DFT results

| Compound | Symmetry | Case | Method | Remark | Result |
|---|---|---|---|---|---|
| BH3 adsorbed on bare Co(0001) | - | coverage 1.19 per nm², intact | r²SCAN+rVV10 | - | net Bader charge on the adsorbate -0.46 e; work function change on adsorption -0.18 eV; magnitude of the adsorbate's Hirshfeld spin moment 0.00 μB |
| gaseous CH2NC | - | - | ωB97M-V//ωB97X-D3(BJ) | not checked against measurements | adiabatic electron affinity 1.07 eV |
| trigonal Pd2Al3 | No. 164 | off-center substitutional Cl at the Al site, Wyckoff position 1a of Al | RPBE + defect scattering theory | not checked against measurements | residual resistivity in the dilute limit (averaged over directions) 22.6 μΩ cm per at.% |
| reaction S(O)H(g) + e⁻ → SO⁻(g) + H(g) | - | - | PBE0-D3(BJ)//ωB97X-D3(BJ) | not checked against measurements | thermochemical threshold energy at 0 K 1.38 eV |